Calculated properties

Task: estimate the DFT-r2SCAN result for H_i in the interface region of HfO2 on In-terminated InP(001) (4.5 Å into the InP from interface 2, the lower cation-terminated (001) face of InP against HfO2, bonded to 1 H at charge +1, bonded to 1 In at charge -1) (remark: one site in one model; the defect moves or rebonds away from this site; its depth differs with its charge; the same calculation in HSE06 missed its lab check).
Answer: effective correlation energy U_eff at charge state 0 -2.22 eV

Task: estimate the TASK result for an H interstitial near where Al2O3 meets the (110) face of In0.5Ga0.5As (8.0 Å into the In0.5Ga0.5As from interface 2, the lower (110) face of In0.5Ga0.5As against Al2O3, bonded to 1 As at charge +1, bonded to 1 Ga at charge -1) (remark: one site in one model; its depth differs with its charge; the same calculation in HSE06 missed its lab check).
Answer: effective correlation energy U_eff at charge state 0 -1.19 eV

Q: What does HISS give for near-interface O interstitial in SiO2/Si(110) (3.2 Å into the amorphous SiO2 from interface 1, bonded to 2 Si at charge 0, bonded to 1 H + 1 Si at charge -2) (remark: one site in one model; its rebonding leaves an atom further out short of a bond; the defect moves or rebonds away from this site; not converged with the cell's size; the same calculation in HSE06 missed its lab check)?
A: The effective correlation energy U_eff at charge state -1 is -0.51 eV.

Q: What does HISS give for a Mo vacancy near the interface of amorphous SiO2 on monolayer MoS2 (3.1 Å inside the 1L-MoS2 from interface 1, site with 6 bonds to S) (remark: one site in one model; includes a wider rearrangement of the stack; the carrier is trapped on other atoms nearby; not converged with the cell's size; a broken-symmetry spin state; the same calculation in HSE06 missed its lab check)?
A: The effective correlation energy U_eff at charge state -2 is 1.01 eV.

Q: What does TASK give for a Si dangling bond (backed by two C and one O) near the interface of SiO2 on 3C-SiC(001) (0.8 Å into the 3C-SiC from interface 1) (remark: one site in one model; the same calculation in HSE06 failed its lab check)?
A: The effective correlation energy U_eff at charge state 0 is 0.92 eV.

Task: estimate the HSE06+D3(BJ) result for V_O near the a-Al2O3/1L-MoS2 interface (distance to interface 1 = 1.5 Å, in a-Al2O3, Al coordination number 3) (remark: one site in one model; includes a wider rearrangement of the stack; not converged with the cell's size; a charge may be bound only by the small cell; a lower structure may be missing; this method missed its lab check).
Answer: effective correlation energy U_eff at charge state +1 -1.25 eV

Q: What does DFT-HSE06 give for interstitial hydrogen near the interface between amorphous Al2O3 and the underlying amorphous SiO2 (d = 4.7 Å from interface 1 into a-SiO2, bonding: 1 O (q = +1), 1 Si (q = -1)) (remark: one site in one model; includes a wider rearrangement of the stack; the H stays a proton, with its electrons on the stack's own atoms; not converged with the cell's size; this method missed its lab check)?
A: The effective correlation energy U_eff at charge state 0 is -1.14 eV.

Task: estimate the DFT-HSE06 result for interstitial H near the interface of SiO2 on Si0.5Ge0.5(001) strained to Si (0.9 Å into the amorphous SiO2 from interface 2, bonded to 1 O at charge +1, bonded to 1 Si at charge -1) (remark: one site in one model; its rebonding leaves an atom further out short of a bond; this method missed its lab check).
Answer: effective correlation energy U_eff at charge state 0 0.10 eV

Task: estimate the DFT-HSE06 result for nitrogen vacancy near the Al2O3/Al0.25Ga0.75N(0001) interface (1.5 Å into Al0.25Ga0.75N from interface 1, Ga face (0001) of Al0.25Ga0.75N against Al2O3, site bonded to 1 Al + 3 Ga) (remark: one site in one model; the defect moves or rebonds away from this site; a lower state of another sort isn't counted; not converged with the cell's size; this method missed its lab check).
Answer: effective correlation energy U_eff at charge state +2 -0.10 eV

Q: What does DFT-HSE06 give for interstitial oxygen near the interface between amorphous HfO2 and the underlying amorphous In2O3 (6.8 Å from interface 1 in a-In2O3, coordinated by 1 In and 2 O in the +2 charge state and by 4 In in the -2 charge state) (remark: one site in one model; includes a wider rearrangement of the stack; the defect moves or rebonds away from this site; not converged with the cell's size; its depth differs with its charge; this method missed its lab check)?
A: The effective correlation energy U_eff at charge state 0 is 1.78 eV and the effective correlation energy U_eff at charge state -1 is -1.50 eV.

Q: What does DFT-HSE06 give for a near-interface oxygen vacancy in the Al2O3/In-terminated InP(001) stack (4.6 Å into the amorphous Al2O3 from interface 1, the upper cation-terminated (001) face of InP against Al2O3, at a site bonded to 3 Al) (remark: one site in one model; a charge may be bound only by the small cell; a lower structure may be missing; this method missed its lab check)?
A: The effective correlation energy U_eff at charge state +1 is -0.30 eV.

Task: estimate the HISS result for a regular Si atom (as a self-trapping site) near the interface of amorphous HfO2 on amorphous SiO2 (distance to interface 1 = 2.2 Å, in a-SiO2, O coordination number 4) (remark: one site in one model; the same calculation in HSE06 missed its lab check).
Answer: effective correlation energy U_eff at charge state -1 -0.40 eV

Q: What does HISS give for V_O near the m-ZrO2(001)/a-SiO2 interface (in monoclinic ZrO2, 1.8 Å from interface 2, at a 3-Zr coordinated site) (remark: one site in one model; the same calculation in HSE06 missed its lab check)?
A: The effective correlation energy U_eff at charge state 0 is 1.20 eV and the effective correlation energy U_eff at charge state -1 is 0.09 eV.

Q: What does DFT-HSE06 give for a Ge monovacancy near the interface between Al2O3 and Ge(001) (7.6 Å into the germanium beneath its Al2O3-covered top (001) surface (interface 1), position bonded to 4 Ge) (remark: one site in one model; includes a wider rearrangement of the stack; a nearby site is lower; a lower state of another sort isn't counted; not converged with the cell's size; this method missed its lab check)?
A: The effective correlation energy U_eff at charge state -3 is 0.27 eV.

Q: What does DFT-r2SCAN give for an H interstitial near where HfO2 meets the (0001) face of GaN (2.4 Å inside GaN from interface 2, where its N face (000-1) meets HfO2, charge +1 geometry bonded to 1 N, charge -1 geometry bonded to 3 Ga) (remark: one site in one model; its depth differs with its charge; the same calculation in HSE06 missed its lab check)?
A: The effective correlation energy U_eff at charge state 0 is -3.85 eV.

Task: estimate the DFT-r2SCAN result for near-interface H interstitial in GeO2/Ge(111) (1.5 Å from interface 1 in a-GeO2, bonded to 1 O for q = +1 and to 1 O for q = -1) (remark: one site in one model; the H stays a proton, with its electrons on the stack's own atoms; the same calculation in HSE06 missed its lab check).
Answer: effective correlation energy U_eff at charge state 0 0.04 eV

Q: What does DFT-HSE06 give for V_Ga close to the coherent Al0.25Ga0.75N/GaN(0001) heterointerface, Al0.25Ga0.75N strained to GaN (Ga-polar (0001) GaN/Al0.25Ga0.75N interface 1, 4.2 Å into the Al0.25Ga0.75N, site with 4 N bonds) (remark: one site in one model; this method missed its lab check)?
A: The effective correlation energy U_eff at charge state -1 is 0.36 eV and the effective correlation energy U_eff at charge state -2 is 0.41 eV.

Task: estimate the DFT-HSE06 result for a near-interface arsenic vacancy in the Al2O3/Ga-terminated GaAs(001) stack (IF 1, upper cation-terminated (001) GaAs face against Al2O3, depth 4.7 Å in GaAs, NN: 4 Ga) (remark: one site in one model; a nearby site is lower; a lower state of another sort isn't counted; this method missed its lab check).
Answer: effective correlation energy U_eff at charge state +2 -0.34 eV

Q: What does DFT-r2SCAN give for nitrogen vacancy (V_N) in the vicinity of the Si2N2O/Si(001) interface (0.2 Å into the Si from interface 1, at a site bonded to 3 Si) (remark: one site in one model; the defect moves or rebonds away from this site; the same calculation in HSE06 missed its lab check)?
A: The effective correlation energy U_eff at charge state 0 is 0.19 eV.

Q: What does DFT-r2SCAN give for oxygen vacancy (V_O) in the vicinity of the HfSiO4/Si(001) interface (lower Si(001)/HfSiO4 interface (no. 2), 1.2 Å into the amorphous HfSiO4, site bonded to 1 Hf + 1 Si) (remark: one site in one model; not converged with the cell's size; a lower structure may be missing; the same calculation in HSE06 missed its lab check)?
A: The effective correlation energy U_eff at charge state +1 is -0.27 eV.